Within r2SCAN, He migration by the interstitial mechanism in Pt (space group Fm-3m) (at the highest saddle for diffusion in three dimensions, He next to 4 Pt) (remark: run without spin, though r2SCAN would give the crystal moments) is found to have a lower He vibrational frequency ħω normal to the jump path in a rigid host lattice of 63 meV and an upper local-mode energy ħω_⊥ of helium transverse to the path (frozen host) of 93 meV.

He trapped at a vacancy in Ta (space group P42/mnm) (the lowest of the inequivalent Ta sites, He next to 2 Ta) was studied in r2SCAN, where its energy quantum of the softest of the three localised helium vibrations with the host held fixed equals 31 meV, its ħω_2 of He in the frozen host (ω_1 ≤ ω_2 ≤ ω_3) equals 37 meV and its ħω_max of the three He modes (fixed host) equals 62 meV.